formula	symmetry	method	ρ [g/cm^3]	nearest-neighbor distance averaged over all atoms [angstrom]	cell parameter a [angstrom]	b [angstrom]	c lattice constant [angstrom]	β (conventional cell) [degrees]
GaAl5As5P	Cm	DFT-PBE	4.589	2.599	13.64	3.740	8.925	104.0